Calculated properties

RPBE on r2SCAN geometries gives Ge at an interstitial site (Ge_i) in orthorhombic rhodium silicide (Pnma, #62) (remark: not checked against measurements; it pushes an atom of Si off its site) a heat of solution of Ge from bulk germanium of 2.74 eV.
HSE06 on r2SCAN geometries predicts that an interstitial metal atom, Pd, in a-SiN:H with hydrogen concentration of 20 at.% (charge 0 e, most stable site in each amorphous cell, cell-averaged) (remark: not checked against measurements; the glass is a bond-switching model; the guest binds to a flaw of the glass in some cells) has an incorporation energy relative to an isolated Pd atom of -2.07 eV.
RPBE on rescaled r2SCAN geometries predicts that the V_Ti–B complex in hexagonal pentatitanium trisilicide (P63/mcm, #193) (the lowest of the inequivalent Ti sites, B next to 1 Si and 8 Ti, one Si atom moved from its own site to a site of Ti, including the vacancy's formation, B taken from α-rhombohedral B, removed Ti referred to the pure element) (remark: not checked against measurements; a site further from the vacancy may bind it more) has a solution energy without ZPE correction of 2.65 eV.
RPBE on rescaled r2SCAN geometries predicts that Br trapped at a vacancy of Ta in TaN (P-62m) (the lowest of the inequivalent Ta sites, Br next to 6 N and 1 Ta, including the vacancy's formation, Br taken from HBr with release of H2, removed Ta referred to the pure element) (remark: not checked against measurements) has a solution energy without ZPE correction of 7.47 eV and a zero-point-corrected dissolution energy (zero-point term from r²SCAN) of 7.49 eV.
r2SCAN gives Si-site Pt (Pt_Si) in cubic trimolybdenum silicide (Pm-3n, #223) (remark: not checked against measurements) a solution energy of Pt relative to bulk Pt and bulk Si of 0.85 eV.
RPBE on rescaled r2SCAN geometries gives the V_N–C complex in tetragonal Ta4N3 (I4/mmm, #139) (most stable of the inequivalent N sites, C next to 6 Ta, N vacancy formation counted, references diamond and pure N) (remark: not checked against measurements) a solution energy without ZPE correction of 0.23 eV.
r2SCAN predicts that a single Rh impurity in carbon-doped silicon oxide (SiCOH) with 25% CH2 bridging (net charge +2, Fermi energy at midgap, cell average over ground-state sites) (remark: not checked against measurements; the glass is a bond-switching model) has an incorporation energy with respect to bulk Rh of 7.00 eV and an incorporation energy relative to an isolated Rh atom of 1.59 eV.
RPBE on r2SCAN geometries gives vanadium at an interstitial site in hexagonal Ti2AlC (P63/mmc, #194) (remark: not checked against measurements) a heat of solution of V from bulk vanadium of 2.11 eV.